DFT results

With r2SCAN with semicore states, we obtain for an O atom (bonded to 2 In and 1 Ga at 1.79 to 2.18 Å) in amorphous-phase InGaZnO4 (non-defective cell, melt-quench realization 7) (remark: such values missed their lab check; a learned potential made the glass) a ¹⁷O QCC (C_Q) of 3.59 MHz.